Calculated properties

GGA-PBEsol predicts that P<sub>Se</sub> (site 4 of 8) in a sheet of Hf<sub>3</sub>Zr<sub>2</sub>S<sub>2</sub>Se<sub>8</sub> (x_P = 6.25%) has a vacuum work function of 5.78 eV.
HSE gives a (101) surface slab of EuRu<sub>2</sub>As<sub>2</sub> (thickness of about 8 Å, with substitution of the outermost As by P) a vacuum work function of 4.60 eV.
mBEEF predicts that a (110)-oriented surface of Heusler VNi<sub>2</sub>Ga (film thickness 8.1 Å) has a vacuum work function of 4.69 eV.
HSE03+SOC gives the (100) surface of ScHf2Si2 (P4/mbm) (10.5 Å film) a vacuum work function of 3.68 eV.
r²SCAN+SOC gives the (110) surface of Li2PtAl (F-43m) (10.6 Å film) a vacuum work function of 3.80 eV.
DFT-LDA predicts that a (11-20)-oriented surface of InSbSe<sub>2</sub> (R-3m) (film thickness 18.7 Å) has a vacuum work function of 4.38 eV.
GGA-PBEsol gives a (100)-oriented surface of LaCuNiGe<sub>2</sub> (P4/nmm) (film thickness 6.3 Å) a vacuum work function of 3.90 eV.
r²SCAN gives a (001)-oriented surface of Ta<sub>5</sub>WMo<sub>6</sub> (Immm) (film thickness 13.5 Å) a vacuum work function of 4.61 eV.
HSE gives a (100)-oriented surface of In<sub>2</sub>AlSb<sub>3</sub> (Pmmn) (film thickness 10.0 Å) a vacuum work function of 4.25 eV.
DFT-LDA gives a (10-11)-oriented surface of NiCu (R-3m) (film thickness 4.3 Å) a vacuum work function of 4.93 eV.
optB88-vdW predicts that the (010) surface of TiNbNi (Ima2) (9.1 Å film) has a vacuum work function of 3.25 eV.
r²SCAN gives a (11-20) surface slab of SrCu (thickness of about 8 Å, with substitution of the outermost Cu by Ag) a vacuum work function of 2.99 eV.
r²SCAN+SOC gives a (100)-oriented surface of La<sub>2</sub>Sc<sub>2</sub>Ge<sub>2</sub>N (I4/mmm) (film thickness 10.9 Å) a vacuum work function of 3.08 eV.
r²SCAN predicts that Bi<sub>Te</sub> (next to 3 Hf) in a sheet of Hf<sub>2</sub>TiSe<sub>2</sub>Te<sub>4</sub> (1/12 substitution) has a vacuum work function of 5.12 eV.
GGA-PBEsol gives the (100) surface of Y4Ru3Ni (I4/mmm) (9.5 Å film) a vacuum work function of 3.58 eV.
r²SCAN predicts that a (101)-oriented surface of Sc<sub>3</sub>Au<sub>2</sub>Cu (P4/mmm) (film thickness 9.4 Å) has a vacuum work function of 3.59 eV.
HSE predicts that a (100)-oriented surface of Sc<sub>2</sub>Ru<sub>3</sub>In (Cmmm) (film thickness 4.4 Å) has a vacuum work function of 3.81 eV.
SCAN+rVV10 predicts that a (100)-oriented surface of Rh<sub>2</sub>InSn (I4/mmm) (film thickness 4.4 Å) has a vacuum work function of 4.66 eV.
GGA-PBEsol predicts that the (110) surface of Zr4Al (I4/m) (5.0 Å film) has a vacuum work function of 3.39 eV.
MVS predicts that a (0001) film of Cu2Sn3 (about 13 Å thick, with Al for the outermost Sn) has a vacuum work function of 4.30 eV.
HSE gives the (110) surface of TaNb6Ru7 (C2/m) (8.5 Å film) a vacuum work function of 4.19 eV.
r²SCAN predicts that a (010)-oriented surface of Sc<sub>6</sub>Cu<sub>5</sub>Zn (Cmmm) (film thickness 20.5 Å) has a vacuum work function of 3.62 eV.
r²SCAN+SOC predicts that the (110) surface of CaMgAu2 (P4/mmm) (9.7 Å film) has a vacuum work function of 3.23 eV.
r²SCAN+SOC predicts that the (10-10) surface of TaAu5 (P-62m) (8.5 Å film) has a vacuum work function of 5.25 eV.
GGA-PBEsol predicts that Hg<sub>Ga</sub> (site 2 of 6) in a sheet of Ga<sub>6</sub>Te<sub>5</sub>Se (1/18 substitution) (remark: doubtful) has a vacuum work function of 5.04 eV.
HSE predicts that Nb<sub>Hf</sub> in a sheet of ordered Hf<sub>0.5</sub>Ti<sub>0.5</sub>S<sub>2</sub> (1/6 substitution) has a vacuum work function of 5.68 eV.
r²SCAN predicts that a (100)-oriented surface of MgTi<sub>2</sub>Pt<sub>2</sub> (P4/mbm) (film thickness 7.5 Å) has a vacuum work function of 4.22 eV.
r²SCAN predicts that a (11-20) surface slab of BaPdAs (thickness of about 9 Å, with substitution of the outermost Pd by Co) has a vacuum work function of 3.08 eV.
MGGAC gives a 2D slab of ordered GeSe<sub>0.5</sub>Te<sub>0.5</sub> (R3m) (number of layers: 3) (remark: doubtful) a vacuum work function of 3.57 eV.
DFT-LDA gives a (001) film of IrRh2 (about 11 Å thick, with Pt for the outermost Ir) a vacuum work function of 5.53 eV.
TASK gives a (100)-oriented surface of MoSi2-type OsAl<sub>2</sub> (film thickness 9.5 Å) (remark: doubtful) a vacuum work function of 3.85 eV.
DFT-LDA gives a (110)-oriented surface of CaAuZn<sub>3</sub> (Cmcm) (film thickness 15.3 Å) a vacuum work function of 3.68 eV.